Calculated properties

crystal	symmetry	system	theory	remark	result
gas-phase reaction CoCp(CO)2 + Si(CH3)(OSiH3)3 → Co(CH3)(CO)2 + Si(OSiH3)3(cyclo[CHCHCHCHCH])	-	second reactant: a molecular model of a methyl; surface modeled: a low-k organosilicate	ωB97M-V//ωB97X-D3(BJ)	not checked against measurements	transition-state enthalpy at 298 K (relative to the separated reactants, singlet path, step 2 of 2) 255.9 kJ/mol
F-covered monoclinic ZrO2(-111), 18.0 F atoms/nm²	-	reaction ZrI3* + F* → Zr vacancy + ZrFI3(g) at a top Zr atom (originally bonded to already come out onto the surface, 6.4 Å from its site, and has 6 F), surface: rebuilt, cell area: 1.33 nm²	r2SCAN+rVV10	not checked against measurements; the surface has many rebuilt forms, and lower ones may exist; the surface is metastable, as it has a lower form	desorption energy of the etch product 2.37 eV
bare W(110)	-	MoCl5 adsorbed on a full inhibitor layer of benzotriazole (bound by benzotriazole → C6H5N3*; 2.0 per nm²), 1.48 nm² cell	transition-state theory on optB88-vdW//r2SCAN+rVV10	not checked against measurements; with estimated vibrations	Arrhenius activation energy of molecular desorption (400 °C) 1.88 eV; log10 of the rate constant of molecular desorption in s⁻¹ (250 °C) 0.5; log10 of the rate constant of molecular desorption in s⁻¹ (400 °C) 4.6; log10 of the rate constant of molecular desorption in s⁻¹ (550 °C) 7.1
monoclinic HfO2	-	pair made of a F substitutional on O and interstitial H, O site with 3 Hf ligands, mean bond length 2.08 Å, net spin moment 1 μB when the charge is +1 and 0 μB when it is 0, metastable geometry at charge +1	DD-r2SCAN	one charge is never the lowest (negative U); one vibration describes it poorly; the host also self-traps holes; such values missed their lab check	emission width at 0 K (hole capture at charge 0) 0.55 eV
alpha-quartz SiO2	P3221	As on Si's site next to a vacancy of Si, charge 0, spin 1/2, about C1 symmetry	DFT-HSE06	-	net spin on all the As atoms 0.00 electrons; net spin on all the O atoms 0.99 electrons; net spin on all the Si atoms 0.01 electrons
gaseous TaOI	-	name: iodooxotantalum	ωB97M-V without VV10//ωB97X-D3(BJ)	a ground state's spin is unsure	dipole moment 3.41 D
O vacancy with added NH near the a-Al2O3/a-InGaZnO4 interface	-	distance from interface 2 into the amorphous Al2O3: 0.4 Å	DFT-HSE06	one site in one model; includes a wider rearrangement of the stack; an unsure charge correction; a lower structure may be missing; the passivant doesn't stay bonded at the defect; not checked against measurements	passivation reaction energy (negative if exothermic) exchanging atoms with N2 molecules and H2 molecules (Fermi level at mid-gap of amorphous InGaZnO4) 0.51 eV; passivation reaction energy (negative if exothermic) from NH3, releasing H2 (Fermi level at mid-gap of amorphous InGaZnO4) 1.62 eV
transition state for gas-phase ligand exchange between MoOCl4 and Al(CH3)3 to give MoO(CH3)Cl3 and Al(CH3)2Cl	-	2-step reaction in the singlet state, step 2	ωB97X-D3(BJ)	-	Al-Cl distance (bond that the reaction forms) 2.17 Å; Al-Cl Mayer bond order (bond that the reaction forms) 0.83
H adatom on Ru(0001) already carrying 11.8 F atoms/nm²	-	1.02 nm² surface supercell	RPBE//rev-vdW-DF2	the same calculation in rev-vdW-DF2 missed its lab check on clean surfaces	formation energy (against H2(g)) 0.43 eV; change in adsorption energy from the clean surface (positive if weaker) 0.90 eV
initially bare wurtzite ZnO(10-10), after replacing 4.5 O per nm² by 2 F each	-	1.34 nm² cell	HSE06//r2SCAN+rVV10	-	shift of the vacuum level from the unmodified surface (against the potential deep in the slab) 1.37 eV
zinc blende Al0.75Sc0.25N with Ga on 16.7% of the cation sites	-	stress-free, one quasi-random Al28Sc12Ga8N48 cell	DFT-PBEsol	not checked against measurements	energy relative to the wurtzite phase 82.8 meV per formula unit
the gas-phase reaction In(hfac)3 + H2O → In(OH)(hfac)2 + Hhfac	-	hfac: hexafluoroacetylacetonato	r2SCAN-D4//PBE0-D3(BJ)	not checked against measurements	reaction enthalpy at 298 K 101.6 kJ/mol
O vacancy with 2 added H atoms near the amorphous Al2O3/amorphous SiO2 interface	-	distance from interface 1 into the amorphous Al2O3: 2.1 Å	DFT-HSE06	one site in one model	net spin moment (charge state +1) 1 μB; largest Hirshfeld spin of one atom, on Al (charge state +1) 0.31 μB
amorphous Si3N4 with 4.3 NH2 and 4.3 NH per nm²	-	reaction [C2H3O2]* + Hf(OtBu)4 → OtBu* + [C2H3O2]Hf(OtBu)3 (Hf(OtBu)4 = tetrakis(tert-butoxo)hafnium) at a full inhibitor layer of acetic acid (bound by AcOH + NH2* → C2H3O2* + NH3; 4.3 per nm²), less one molecule per cell,, 1.16 nm² cell, gas at 10 Pa	transition-state theory on rev-vdW-DF2//r2SCAN+rVV10	not checked against measurements; an unconfirmed saddle; crowded by its periodic images; its edge-sharing tetrahedra may be unusually reactive; one patch of a glass that a learned potential made; the slab has a lower form; with estimated vibrations	log10 of the net rate per site in s⁻¹, ignoring competing reactions (150 °C) -35.2; log10 of the net rate per site in s⁻¹, ignoring competing reactions (250 °C) -29.9; log10 of the net rate per site in s⁻¹, ignoring competing reactions (350 °C) -26.4
Ir/TiN/Ir sandwich with fcc (111) metal and a 4-plane B1 TiN(001) interlayer	-	lowest layer named first, shared in-plane supercell holding 16:11:16 surface cells, peak strain 2.4%, angle between close-packed rows across the lower interface 4°, across the upper 4°, metal on both sides oriented alike	DFT-r2SCAN	this method missed its lab check; an idealized interface; a lower structure may exist	work of adhesion (between the TiN and the upper Ir) 2.07 J/m²
first intermediate in the aqueous cleavage of the Si-O bond of Si(OH)3-OTi(OH)3 (a cluster model of a silicate of Ti) by acid hydrolysis with H3O⁺	-	3 further explicit waters, etchant at 1 mol/L, associative path; at this point: adduct	ωB97M-V/SMD//B3LYP-D4	-	Si-O Wiberg bond order (bond to the leaving group) 0.67; intrinsic atomic orbital charge on the central Si 1.89 e; intrinsic atomic orbital charge on the leaving O -0.81 e